ωB97M-V//ωB97X-D3(BJ) gives the encounter complex for gas-phase conversion of ScBr₃ and BCl₃ into ScBr₂Cl and BBrCl₂ by ligand exchange (singlet) (remark: not checked against measurements) an enthalpy relative to the separated reactants at 298 K of -53.9 kJ mol⁻¹.

ωB97M-V//ωB97X-D3(BJ) gives the product complex for the gas-phase protonolysis reaction TaHF₄ + H₂ → TaH₂F₃ + HF (singlet) (remark: not checked against measurements) an enthalpy relative to the separated reactants at 298 K of 144.0 kJ mol⁻¹.

r2SCAN-D4//ωB97X-D3(BJ) gives an intermediate complex in the ligand exchange HfCl₄ + Ga(CH₃)₃ → Hf(CH₃)Cl₃ + Ga(CH₃)₂Cl in the gas phase (singlet, with both the old and the new bonds, off the path) (remark: not checked against measurements) an enthalpy relative to the separated reactants at 298 K of -38.6 kJ mol⁻¹.

PBE0-D3(BJ)//ωB97X-D3(BJ) gives the product complex of the gas-phase abstraction WCl5 + GeH3 → WCl4 + GeH3Cl (triplet) (remark: not checked against measurements; strong spin-orbit coupling is left out) an enthalpy relative to the separated reactants at 298 K of -181.9 kJ mol⁻¹.

PW6B95-D3(BJ)//ωB97X-D3(BJ) predicts that the reactant complex of the gas-phase ligand exchange In(CH3)3 + SiCl(CH3)3 → In(CH3)2Cl + Si(CH3)4 (singlet) (remark: not checked against measurements) has an enthalpy relative to the separated reactants at 298 K of -27.8 kJ mol⁻¹.

ωB97M-V//ωB97X-D3(BJ) gives the precursor complex for the gas-phase AlH(CH₃)₂ + GeH₂ → AlH(GeH₂CH₃)(CH₃) insertion (singlet) (remark: not checked against measurements) an enthalpy relative to the separated reactants at 298 K of -161.7 kJ mol⁻¹.

PBE0-D3(BJ)//ωB97X-D3(BJ) predicts that the product complex for the gas-phase protonolysis reaction HfH₂F₂ + H₂ → HfH₃F + HF (singlet) (remark: not checked against measurements) has an enthalpy relative to the separated reactants at 298 K of 201.3 kJ mol⁻¹.

PBE0-D3(BJ)//ωB97X-D3(BJ) gives the post-reactive complex for TaH₃(CH₃O)₂ + AlH₃ → TaH₄(CH₃O) + AlH₂(CH₃O) (ligand exchange, gas phase) (singlet) (remark: not checked against measurements) an enthalpy relative to the separated reactants at 298 K of -147.6 kJ mol⁻¹.